amorphous SiO2, reaction Si-O + NH3 → Si-NH2 + H-O of one molecule with one Si-O bond, at one 1.63 Å bond picked for a low transition state, with the attacked Si bonded to 4 O, and the leaving O to 2 Si at an angle of 143° to the bond by PBE0-D3(BJ) on r²SCAN+rVV10 geometries (remark: barely checked against measurements; a learned potential made the glass; probably about 0.2 eV too low, to judge by coupled cluster on molecules) => transition-state energy (relative to the free gas and the empty glass) 0.37 eV
β-Si3N4 in P6_3/m, V_N, most favourable atomic arrangement for each defect charge by r²SCAN (remark: not checked against measurements) => relaxation volume (charge 0) -1.9 Å³